Simulation summary

NiPdSi [P-62m] by r²SCAN (remark: the crystal is unstable) → reaction energy ΔE for loss of nickel as the elemental solid 0.71 eV per Ni atom